Computed values

With PBEsol on r²SCAN+rVV10 geometries, we obtain for K_Li at the 180° (11-20) DW in R3c-LiNbO3 (Y-wall, charge state 0, defect site (0.25, 0.25, 0.25) in rhombohedral coordinates of the non-polar reference structure, 82 Å² wall area per defect) (remark: not checked against measurements) a binding energy to the wall (positive if they attract) of 0.107 eV and a size of its energy difference between the two domains of 0.001 eV.